Simulation summary

CeRu2As2 in I4/mmm
functional: PET-OMat-S (machine-learned potential)
energy of formation: -0.69 eV/atom

tetragonal ordered Cr2In0.5Ga0.5 in No. 129
functional: DFT (PBEsol)
remark: doubtful
energy of formation: 0.10 eV/atom

NbZrInAl in P4mm
functional: PET-OMAD-S (machine-learned potential)
energy of formation: -0.26 eV/atom

Sr3HfSnO7 in I4mm
functional: MACE-MPA-0+D3(BJ) (machine-learned potential)
energy of formation: -3.05 eV/atom

monoclinic ordered Hg0.5Zn0.5S0.75Te0.25 in No. 8
functional: DFT (PBEsol)
energy of formation: -0.39 eV/atom

thortveitite-type In2Ge2O7 in No. 12
functional: DFT (PBEsol)
energy of formation: -1.72 eV/atom

monoclinic Fe9Al2Ga intermetallic in No. 12, C2/m ordering
functional: HSE06 hybrid DFT
remark: doubtful: it includes the strain energy of another functional's geometry
energy of formation: -0.02 eV/atom

tetragonal Th2CrSnN2As2 in No. 115
functional: HSE06 hybrid DFT
remark: doubtful: it includes the strain energy of another functional's geometry
energy of formation: -1.07 eV/atom